WC run on Au5Cu (P-62m), (10-10)-oriented surface, film 4.2 angstroms in thickness (remark: doubtful) finished: electron work function = 5.37 eV
PBEsol run on Ba2PdCuP2 (P-6m2), (11-20)-oriented surface, film 8.3 angstroms in thickness finished: electron work function = 3.14 eV
PBEsol run on Cu4Al (I4/m), (1 1 0)-oriented surface, film 12.2 angstroms in thickness finished: electron work function = 4.39 eV
HSE06 run on Mg4Cu2Zn (R-3m), (0001)-oriented surface, film 14.1 angstroms in thickness finished: electron work function = 3.39 eV